At the RPBE on r2SCAN geometries level, calcium diffusing by the vacancy mechanism in vanadium nitride (V2N) (P-31m) (on the V sublattice, in a pair with one V vacancy) (remark: the same calculation in r2SCAN missed its lab check) shows an activation energy of diffusion at a fixed vacancy concentration of 2.08 eV.
According to r2SCAN on HSE06 geometries, Li on Zn's site next to Mg on Zn's site in InGaZnO4 (P2/m) (Ga and Zn ordered in rows, charge 0, spin 1/2, about C1 symmetry, nucleus: Ga with 5 O at 1.87 to 2.11 Å, 1.91 Å from the atom with the most spin) (remark: the isotropic part lacks core polarization; in a test radical the isotropic part was over 25% off the all-electron value) has an isotropic ⁶⁹Ga hyperfine coupling a of -79.0 MHz and an axial ⁶⁹Ga hyperfine coupling b (A∥ = a + 2b) of -1.34 MHz.
At the r2SCAN level, a Ga atom (bonded to 4 O; to 5 O without the defect; 2.33 Å from the defect) at an O vacancy holding one H (charge +1; as H on metal; the missing O was bonded to 1 In and 2 Ga; nearest metals Ga at 1.9 Å, In at 2.2 Å, Ga at 2.3 Å, Ga at 3.1 Å and Ga at 3.7 Å) in amorphous indium gallium oxide with an atomic In:Ga ratio of 1:2 (remark: such values missed their lab check; a learned potential made the glass) shows a quadrupole coupling C_Q of ⁷¹Ga of 29.0 MHz and a field-gradient asymmetry η of 0.08.
According to ωB97X-D3(BJ), the transition state of the gas-phase ligand exchange SnCl4 + SiH(CH3)3 → SnHCl3 + SiCl(CH3)3 (singlet path) has a Si-Cl distance (forming bond) of 2.57 Å and a Si-Cl Mayer bond order (forming bond) of 0.46.
At the harmonic transition-state theory on RPBE//rev-vdW-DF2 level, surface decomposition of SiFI* to SiF* + I* on the Si termination of Mo5Si3(110) shows a log10 of the forward rate constant in s⁻¹ (200 °C) of 8.5, a log10 of the forward rate constant in s⁻¹ (300 °C) of 9.1, a log10 of the forward rate constant in s⁻¹ (400 °C) of 9.6 and a log10 of the backward rate constant in s⁻¹ (300 °C, per site at unit coverages) of 5.3.
According to rev-vdW-DF2//r2SCAN+rVV10, the removal of one surface atom as Ti(g) on S-covered TiN(100) at a coverage of 8.4 S atoms/nm², starting from the clean surface (surface area of 0.71 nm² per cell) (remark: not checked against measurements; a rebuilt layer, which a real surface needn't reach; an upper bound; the slab may be too thin) has a removal energy (at the easiest site found, with any ligands taken from the surface) of 9.15 eV.
According to r2SCAN, interstitially incorporated Rh in amorphous ZrSiO4 (q = +1, midgap Fermi level, mean over the most stable site in each supercell) (remark: not checked against measurements; a learned potential made the glass) has a solution energy (against bulk Rh) of 1.77 eV and a solution energy (against a free Rh atom) of -3.63 eV.
At the rev-vdW-DF2 level, Al(CH3CH(CH2)CH3)2I adsorbed on the aluminum-terminated (110) face of D0₂₃-type ZrAl3 (remark: some starts fell apart, so it may be short-lived) shows a zero-point energy change on adsorption of 0 eV, a net Bader charge on the adsorbate of -0.95 e, a work function change on adsorption (one adsorbate per 2.45 nm²) of -0.09 eV and a highest harmonic wavenumber of the adsorbate of 3002 cm-1.
At the r2SCAN level, a complex of interstitial fluorine and a substitutional carbon impurity in diamond-cubic Ge (Fd-3m) (at the measured lattice, charge +1, Cs symmetry, atom: the defect's F, with 2 Ge as neighbours) shows a single-atom (Einstein) wavenumber (stiffest axis, with all other atoms held) of 484 cm-1, a single-atom (Einstein) wavenumber (middle axis, with all other atoms held) of 190 cm-1 and a single-atom (Einstein) wavenumber (softest axis, with all other atoms held) of 101 cm-1.
At the harmonic transition-state theory on RPBE//rev-vdW-DF2 level, the reaction AlH(CH3)2* → Al(CH3)2* + H* on Al-terminated γ-TiAl(110) precovered with 17.5 F per nm² (1.37 nm² cell) (remark: the layer has a lower arrangement that the search missed; the barrier may be too high, as the path starts above the reactants' lowest state; the surface itself rearranges; the layer rearranges into a higher form than its reference, and a lower one may exist; the search may have missed a lower arrangement of the layer; may include a further rebuilding of the surface; any barrier to entering the layer is left out) shows a log10 of the reaction probability per collision from the gas (300 °C, if the layer doesn't block it) of -13.6.
At the HSE06 + one-dimensional multiphonon theory level, a complex of a gallium self-interstitial and phosphorus at the nitrogen position in wurtzite GaN (P6_3mc) (μ_tot(q = +3) = 0 μB, μ_tot(q = +2) = 1 μB, q = +2 in a metastable atomic configuration) (remark: one charge is never the lowest (negative U); from an extrapolated curve; near or past the s-wave limit, so it only shows fast capture; depends on where the coupling is taken; such values missed their lab check badly, and real capture can be far faster) shows a direct multiphonon capture cross-section at 300 K (electron capture at charge +3) of 6.3e-13 cm², a direct multiphonon capture cross-section at 150 K (electron capture at charge +3) of 8.7e-13 cm², a direct multiphonon capture cross-section at 450 K (electron capture at charge +3) of 6e-13 cm², a direct multiphonon capture coefficient at 300 K (electron capture at charge +3) of 1.6e-05 cm³/s and an activation energy of the capture cross-section near 300 K (electron capture at charge +3) of -0.01 eV.
At the r2SCAN+rVV10 level, the reaction C=C + HBr → C(Br)-CH of one molecule with one C=C bond in hydrogenated amorphous carbon (a-C:H) with 36% H (modelled as C96H54) (at one 1.34 Å bond picked for a low transition state, with the attacked C bonded to 3 C, and the double bond's other C to 1 H and 2 C at angles of 119° and 126° to the bond, at the transition state) (remark: the glass is a bond-switching model) shows a Bader charge of the attacked C of -0.03 e, a Bader charge of the double bond's other C of -0.09 e, a Bader charge of the molecule's Br of -0.61 e and a Bader charge of the transferred H of 0.20 e.